DFT results

DFT (r2SCAN) gives NaSbO3 (space group Cmcm) a ΔE_f of -1.7 eV atom⁻¹.
DFT (r2SCAN) predicts that KYbIn5 (space group P4/mmm) has a ΔE_f of -0.3 eV atom⁻¹.
DFT (r2SCAN) gives Tc3Pt4B5 (space group P-6m2) a ΔE_f of -0.3 eV atom⁻¹.
r²SCAN+rVV10 gives cesium tin tribromide (CsSnBr3) (space group Imma) a ΔE_f of -1.4 eV atom⁻¹.
DFT (r2SCAN) predicts that Hg8Nb8O25Se3 (space group P-4) has a ΔE_f of -2.0 eV atom⁻¹.
DFT (r2SCAN) predicts that LaPdH3 (space group Pm-3m) has a ΔE_f of -0.6 eV atom⁻¹.
DFT (r2SCAN) predicts that Ag3In (space group P63/mmc) has a ΔE_f of -0.1 eV atom⁻¹.
DFT (r2SCAN) predicts that V3Ga2Al7 (space group Fmmm) has a ΔE_f of -0.3 eV atom⁻¹.
DFT (r2SCAN) predicts that CaRuSi (space group P4/nmm) has a ΔE_f of -0.7 eV atom⁻¹.
r²SCAN+rVV10 gives TiBr2Cl4 (space group P1) a ΔE_f of -1.3 eV atom⁻¹.
r²SCAN+rVV10 gives AuSbTe (space group P3m1) a ΔE_f of -0.1 eV atom⁻¹.
r²SCAN+rVV10 predicts that Ca3N2H4 (space group R-3m) has a ΔE_f of -0.8 eV atom⁻¹.
r²SCAN+D4 gives mercury(II) molybdate (HgMoO4) (space group C2/c) a ΔE_f of -1.6 eV atom⁻¹.
DFT (r2SCAN) predicts that BaPtSn (space group P213) has a ΔE_f of -1.0 eV atom⁻¹.
r²SCAN+rVV10 gives CuAu-ordered GaAlAs2 (space group P-4m2) a ΔE_f of -0.5 eV atom⁻¹.
DFT (r2SCAN) gives Rb2SrHfO4 (space group I-4) a ΔE_f of -2.7 eV atom⁻¹.